First-principles data

Q: What does PBE0-D3(BJ) on r2SCAN+rVV10 geometries give for one HCl molecule in phosphosilicate glass (PSG) with P:Si = 1:8 (Si32P4O74 model) (at the migration bottleneck of one glass model, inside a ring with 8 Si and 8 O members, centred 1.66 Å from the nearest atom before gas insertion, tightest contact 1.91 Å from guest H to host O) (remark: not checked against measurements; the glass is a bond-switching model; for the intact gas, which may also react with the glass)?
A: The activation energy of permeability (peak of the lowest-barrier path across the glass, gas-phase reference) is 1.46 eV and the energy barrier for diffusion along the easiest path through the glass (highest point minus lowest-energy site) is 1.87 eV.

Task: estimate the rev-vdW-DF2 on r2SCAN+rVV10 geometries result for one HCl molecule in SiO2 with an amorphous structure (at the migration bottleneck of one glass model, inside a ring with 7 Si and 7 O members, centred 2.1 Å from the nearest atom before gas insertion, tightest contact 2.06 Å from guest H to host O) (remark: not checked against measurements; a learned potential made the glass).
Answer: activation energy of permeability (peak of the lowest-barrier path across the glass, gas-phase reference) 1.08 eV and energy barrier for diffusion along the easiest path through the glass (highest point minus lowest-energy site) 1.42 eV